Calculated properties

the gas-phase dissociation As(NH2)(NHtBu)2 → As(NH2)(NHtBu) + NHtBu was studied in B2GP-PLYP-D3(BJ)//ωB97X-D3(BJ) (remark: not checked against measurements), where its 0 K bond dissociation energy equals 2.75 eV.
Within PBE0-D3(BJ)//ωB97X-D3(BJ), the gas-phase dissociation Mo(CO)5(py) → Mo(CO)5 + pyridine (py: pyridine) (remark: not checked against measurements) is found to have a 0 K bond dissociation energy of 1.41 eV.
the gas-phase dissociation GeMe(OMe)2 → GeMe(OMe) + OCH3 was studied in CCSD(T)//ωB97X-D3(BJ) (remark: not checked against measurements), where its 0 K bond dissociation energy equals 2.19 eV.
the gas-phase dissociation CoCp(PMe3) → Co(PMe3) + Cp was studied in ωB97M-V//ωB97X-D3(BJ) (remark: not checked against measurements; a ground state's spin is unsure; spin-contaminated), where its 0 K bond dissociation energy equals 3.93 eV.
the reaction NbCl5(PH3)(g) → NbCl4(PH3)(g) + Cl(g) was studied in CCSD(T)//ωB97X-D3(BJ) (remark: not checked against measurements), where its 0 K bond dissociation energy equals 2.92 eV.
Within r2SCAN-D4//ωB97X-D3(BJ), the gas-phase dissociation Sb(tBu)Cl2 → Sb(tBu)Cl + Cl (remark: not checked against measurements) is found to have a 0 K bond dissociation energy of 3.50 eV.
the gas-phase dissociation GeCl2(NMe3) → GeCl(NMe3) + Cl was studied in CCSD(T)//ωB97X-D3(BJ) (remark: not checked against measurements), where its 0 K bond dissociation energy equals 4.15 eV.
Within r2SCAN-D4//ωB97X-D3(BJ), the gas-phase dissociation Ti(NHtBu)(OMe)3 → Ti(NHtBu)(OMe)2 + OCH3 (remark: not checked against measurements) is found to have a 0 K bond dissociation energy of 4.11 eV.
Within r2SCAN-D4//ωB97X-D3(BJ), the gas-phase dissociation MgPhCl → MgCl + Ph (remark: not checked against measurements) is found to have a 0 K bond dissociation energy of 2.77 eV.
Within PBE0-D3(BJ)//ωB97X-D3(BJ), the gas-phase dissociation P(iPr)3 → P(iPr)2 + iPr (remark: not checked against measurements) is found to have a 0 K bond dissociation energy of 2.61 eV.
the gas-phase dissociation CoCp(CO)(py) → CoCp(py) + CO (py: pyridine) was studied in r2SCAN-D4//ωB97X-D3(BJ) (remark: not checked against measurements; a ground state's spin is unsure), where its 0 K bond dissociation energy equals 1.44 eV.
the gas-phase dissociation Ni(EtCp)H → Ni(EtCp) + H was studied in CCSD(T)//ωB97X-D3(BJ) (remark: not checked against measurements), where its 0 K bond dissociation energy equals 2.83 eV.
the gas-phase dissociation Cr(CO)5(SMe2) → Cr(CO)4(SMe2) + CO was studied in ωB97M-V//ωB97X-D3(BJ) (remark: not checked against measurements), where its 0 K bond dissociation energy equals 1.46 eV.
Within r2SCAN-D4//ωB97X-D3(BJ), the gas-phase dissociation Sn(dmae)2 → Sn(dmae) + dmae (dmae: 2-dimethylaminoethoxo) (remark: not checked against measurements) is found to have a 0 K bond dissociation energy of 3.67 eV.
the gas-phase dissociation Co(vtms)(CO)2(NO) → Co(CO)2(NO) + SiMe3(vinyl) (vtms: vinyltrimethylsilane) was studied in PBE0-D3(BJ)//ωB97X-D3(BJ) (remark: not checked against measurements), where its 0 K bond dissociation energy equals 1.15 eV.
the gas-phase dissociation Pt(C2Me2)(CO)2 → Pt(CO)2 + MeC≡CMe (C2Me2: 2-butyne) was studied in ωB97M-V//ωB97X-D3(BJ) (remark: not checked against measurements), where its 0 K bond dissociation energy equals 1.24 eV.
the gas-phase dissociation MgCp2(NH3) → MgCp(NH3) + Cp was studied in ωB97M-V//ωB97X-D3(BJ) (remark: not checked against measurements), where its 0 K bond dissociation energy equals 3.51 eV.
the gas-phase dissociation MoCl3(NMe2) → MoCl3 + NMe2 was studied in CCSD(T)//ωB97X-D3(BJ) (remark: not checked against measurements), where its 0 K bond dissociation energy equals 2.98 eV.
Within CCSD(T)//ωB97X-D3(BJ), the dissociation of gaseous Co(CO)2(NO)(PH3) into Co(CO)(NO)(PH3) and CO (remark: not checked against measurements; some of this molecule's thresholds have a large triples correction) is found to have a 0 K bond dissociation energy of 1.77 eV.
the gas-phase dissociation As(OH)(OiPr)2 → As(OH)(OiPr) + OiPr was studied in PBE0-D3(BJ)//ωB97X-D3(BJ) (remark: not checked against measurements), where its 0 K bond dissociation energy equals 3.28 eV.
Within B2GP-PLYP-D3(BJ)//ωB97X-D3(BJ), the gas-phase dissociation NbF4(NEtMe) → NbF4 + NEtMe (remark: not checked against measurements) is found to have a 0 K bond dissociation energy of 3.24 eV.
the gas-phase dissociation MnCp(CO)2(PH3) → Mn(CO)2(PH3) + Cp was studied in r2SCAN-D4//ωB97X-D3(BJ) (remark: not checked against measurements; the double hybrid and the other functionals disagree), where its 0 K bond dissociation energy equals 4.70 eV.
Within CCSD(T)//ωB97X-D3(BJ), the gas-phase dissociation Te(NHMe)(NEtMe) → Te(NHMe) + NEtMe (remark: not checked against measurements) is found to have a 0 K bond dissociation energy of 1.89 eV.
the gas-phase dissociation WCl5(OtBu) → WCl4(OtBu) + Cl was studied in ωB97M-V//ωB97X-D3(BJ) (remark: not checked against measurements; far from the other functionals), where its 0 K bond dissociation energy equals 2.05 eV.